Computed values

Formula; Symmetry; Functional; Bulk modulus [GPa]
Ti2VSi2Ge; Cmmm, no. 65; PBEsol; 148